First-principles data

[SevenNet-l3i5 (machine-learned potential)] BaO6Sc2Sr2 [#139]: formation energy = -3.1 eV per atom
[PET-OMat-S (machine-learned potential)] Ni6Pt5V [#71]: formation energy = -0.2 eV per atom
[HSE06] AsGa3P2 [#9], As_Ga[0] (site 2 of 3), 36-atom supercell, referenced to the pure elements (remark: doubtful: it includes the strain energy of another functional's geometry): formation energy = 2.9 eV
[PBEsol] MoNb2W2 [#42], (110) surface, slab thickness = 5.2 Å: surface energy = 3.3 J/m²
[PBEsol] CeGa6Pd [#123], Li_Ga (next to 5 Ga), substitution level 1/24: substitution energy = 0.3 eV
[HSE06] NiScTi [#189], Hf_Ti, substitution level 1/9: density of states within about 0.4 eV of the Fermi level = 0.489 states/eV per atom
[r²SCAN] gallium(II) oxide [#92], (001) surface, slab thickness = 6.7 Å: mean distance to the nearest neighbour = 1.857 Å, distance between the film's outermost nuclei = 6.249 Å, shortest distance between two atoms = 1.802 Å
[HSE06] Ni2CuAl2 [P3m1], (11-20) surface, 7.9 Å film: density of states within about 0.2 eV of the Fermi level = 0.363 states/eV per atom
[r²SCAN] Fe4Hf5Pd [#123], (101) surface, slab thickness = 9.1 Å (remark: doubtful): work function = 4.1 eV
[MACE-MPA-0 (machine-learned potential)] MoNb4W [#10]: volume = 17 Å³ per atom
[PBEsol] MgPtZr2 [#99]: elastic Debye temperature = 293.9 K
[rVV10] In6SSe7 [#160], two widely spaced dopants: density of states within about 0.4 eV of the Fermi level = 0.208 states/eV per atom, interaction energy of the pair (negative for attraction) = 0.042 eV
[LDA] MnO4Ti [#13], (001) surface, slab thickness = 4.9 Å (remark: not the ground state): electron affinity = 6.2 eV
[r²SCAN] BaLaAl2O6 [Fm-3m], neutral O vacancy, 40-atom cell, from the pure elements: formation energy = 0.1 eV
[PBEsol+DMFT] Co5Si [P4/mmm], (110) surface, 3.6 Å film: largest lasting moment of a d shell in the paramagnet = 1.252 μB, largest instantaneous moment of a d shell = 1.744 μB, mass enhancement of the quasiparticles = 3.648
[MACE-MPA-0 (machine-learned potential)] SrScAs [I4/mmm], (100) surface, 8.7 Å film: surface energy = 0.7 J/m²
[HSE06] Co2NiRu [#187], (11-20) surface, slab thickness = 7.7 Å (remark: doubtful: the run may have ended in a false, metastable or unconverged electronic or spin state): work function = 4.0 eV
[PBEsol] NSc2SnTi [#123], As_N, substitution level 1/6: density of states within about 0.4 eV of the Fermi level = 0.844 states/eV per atom
[HSE06+D3] Mo3S4Se4W [#6]: computed band gap = 1.5 eV
[r2SCAN+D3(BJ)] CdAt2 [R-3m], sheet, 3 layers: electron affinity = 4.0 eV
[r2SCAN+D3(BJ)] Cd4SSe3 [#31], Sb_Se (site 1 of 2), substitution level 1/12: net spin moment of the cell = 1 μB, largest spin moment on one atom = 0.314 μB
[rMS-RPBEl] Ba6PtS5 [C2/m], P substituting for S (site 3 of 3), 1 in 15 (remark: doubtful: differences from other cells or methods may come from unequal k-meshes, smearings or other settings): largest spin moment on one atom = 0.312 μB
[PBEsol] Ba4CrCuF12 [#12]: volume = 16 Å³ per atom
[r²SCAN] Ge4SiSn [#6], Sb_Sn (next to 3 Ge and 1 Si), substitution level 1/4: lattice constant a = 7.123 Å, lattice constant b = 4.096 Å, lattice constant c = 10.03 Å, mean distance from the doped site to its 4 nearest neighbours = 2.646 Å, change in volume per atom = 0.726 %
[PBEsol] Ru5Pt [P-6m2], (11-20) surface, 5.4 Å film: surface energy = 3.5 J/m²
[r²SCAN] LaPtNi2 [C2/m], neutral Ni vacancy, 36-atom cell: density of states within about 0.4 eV of the Fermi level = 0.791 states/eV per atom
[rVV10] Nb2PdS6 [#12]: density of states within about 0.4 eV of the Fermi level = 0.174 states/eV per atom
[PBEsol] AgCrS4Ti [#24], As_S (next to 1 Ag, 2 Cr and 1 Ti), substitution level 1/16: lattice constant a = 7.114 Å, lattice constant b = 7.298 Å, lattice constant c = 9.953 Å, mean distance from the doped site to its 4 nearest neighbours = 2.473 Å, change in volume per atom = 0.265 %
[r²SCAN] Hf5Te8 [#12], S_Te (site 1 of 3), substitution level 1/16: lattice constant a = 13.29 Å, lattice constant b = 8.030 Å, lattice constant c = 9.448 Å, mean distance from the doped site to its 4 nearest neighbours = 2.660 Å, change in volume per atom = -2.015 %
[vdW-DF2] layered lithium niobite, Cd_Nb, substitution level 1/8 (remark: doubtful): net spin moment of the cell = 0.216 μB, largest spin moment on one atom = 0.047 μB
[PBEsol] Mo4RhV5 [#123], (101) surface, slab thickness = 11.9 Å: surface energy = 3.3 J/m²
[MACE-MPA-0 (machine-learned potential)] AlCuHfRh [#216]: shear modulus (Hill average) = 32.59 GPa, Young's modulus (Hill average) = 91.30 GPa, elastic constant C11 = 169.4 GPa, elastic constant C12 = 145.8 GPa, elastic constant C44 = 62.42 GPa, Poisson's ratio (Hill average) = 0.401